{"compound": "ordered Sn0.5Ge0.5Te", "space_group": "Cm, no. 8", "system": "temperature: 300", "method": "r²SCAN", "lattice thermal conductivity along the most conductive direction at 300 K (BTE, r2SCAN) [W/mK]": 1.98, "κL (avg., isotopically pure, 300 K, r2SCAN-BTE) [W/mK]": 1.66, "τ_4ph⁻¹/τ_tot⁻¹ for heat-carrying modes (r2SCAN-BTE, T = 300 K) [%]": 14.1, "mean free path above which phonons carry half of the heat at 300 K (Boltzmann transport, r²SCAN) [nm]": 11.2, "κ_lat along the a axis at 300 K from the phonon Boltzmann equation in r2SCAN [W/mK]": 1.05, "phonon thermal conductivity along b at 300 K from r²SCAN Boltzmann transport calculations [W/mK]": 1.96}